First-principles data

formula  symmetry  case  functional  remark  result  experimental value
TiW  Pm-3m  -  vdW-DF-cx  -  density of states within about 0.4 eV of the Fermi level 1.422 states/eV per atom  -
Ge2SbAlSe5  P3m1, no. 156  nanosheet, 1 monolayer  DFT-LDA  doubtful  electron affinity 4.33 eV  -
ordered KCl0.6Br0.4  C2/m, no. 12  neutral interstitial K, supercell of 30 atoms  DFT (PBE)  -  largest shift of a host atom 0.665 Å  -
CoMnF4  Cmm2, no. 35  substitutional O impurity at the F site (next to 2 Co and 1 Mn), site fraction 1/16  DFT (PBE)  -  lattice constant a 6.838 Å; lattice constant b 6.714 Å; lattice constant c 3.248 Å; mean distance from the doped site to its 3 nearest neighbours 1.907 Å; change in volume per atom -2.515 %  -
SiS2  -  sheet  DFT (PBE)  -  lattice constant a 5.941 Å; lattice constant b 8.105 Å; height between the outermost atoms 3.074 Å  -
Zn2Mg2H5F3  Cm, no. 8  -  DFT (PBEsol)  -  theoretical band gap 2.20 eV  -
ordered Mg1.5Zn0.5In  P-62m, no. 189  neutral In vacancy defect, 36-atom supercell, elemental reference states  DFT (PBE)  -  formation energy 0.52 eV  -
LaIr3Ge2  P6/mmm  neutral Ir vacancy, 36-atom cell  DFT (r2SCAN)  -  mean outward shift of the defect site's first shell of neighbours -0.003 Å; largest shift of a host atom 0.141 Å  -
Ga6PAs5  P3m1, no. 156  neutral As vacancy defect (site 1 of 5), 36-atom supercell, elemental reference states  SevenNet-l3i5 (machine-learned potential)  -  formation energy 2.56 eV  -
(010)-oriented ordered Hf0.5Ti0.5O2 surface  P21/m, no. 11  3.8 Å thick  DFT (r2SCAN)  -  electron affinity 3.33 eV  -
antimonselite (Sb2Se3)  -  -  mBJ  -  theoretical widest gap near the Fermi level 1.185 eV; theoretical gap between filled and empty levels 1.185 eV  band gap 1.2 eV (orthorhombic)
CsK3Pb2O6  Pm  -  DFT-LDA  -  electron effective mass 0.42 electron masses  -